Simulation summary

[DFT (r2SCAN)] BaPrTcN4 (P21/m): hole mass (along b) = 1.2 m_e, hole mass (at 10° from the normal to the ab plane) = 7.4 m_e, hole mass (at 10° from a) = 12 m_e
[r2SCAN+rVV10] K4CrPu3S8 (#166): hole mass (in the ab plane) = 40 m_e
[r2SCAN+U] Mn6O11F (#1): hole mass (at 6° from [110]) = 0.71 m_e, hole mass (at 4° from [1−10]) = 7.8 m_e
[r2SCAN+rVV10] Cs2CeSc2Se6 (#12): hole mass (along a) = 0.69 m_e, hole mass (along b) = 0.90 m_e
[r2SCAN+rVV10] C14H9N3O3 (#4): hole mass (along b) = 9.1 m_e, hole mass (along a) = 20 m_e
[r2SCAN+U] Ba8FeNb6O24 (#12): hole mass (along a) = 3.7 m_e, hole mass (along b) = 11 m_e
[r2SCAN+U] calcium manganese oxide (CaMnO3) (#63): hole mass (along a) = 1.7 m_e, hole mass (along c) = 2.2 m_e
[r2SCAN+rVV10] PdIrSe6 (#2): hole mass (at 2° from c) = 0.89 m_e, hole mass (at 16° from b) = 2.7 m_e, hole mass (at 14° from the normal to the bc plane) = 4.5 m_e
[DFT (r2SCAN)] KH4C2PO6 (#4): hole mass (at 2° from the normal to the ab plane) = 8.9 m_e, hole mass (at 2° from a) = 27 m_e, hole mass (along b) = 28 m_e
[DFT (r2SCAN)] Ba4AgAuO6 (#63): hole mass (along b) = 0.77 m_e, hole mass (along c) = 0.89 m_e, hole mass (along a) = 1.8 m_e
[DFT (r2SCAN)] K6Ge2O7 (P21/c): hole mass (along b) = 14 m_e, hole mass (at 2° from c) = 14 m_e
[DFT (r2SCAN)] BaSr2RhO5 (#71): hole mass (along a) = 3.0 m_e, hole mass (along b) = 3.8 m_e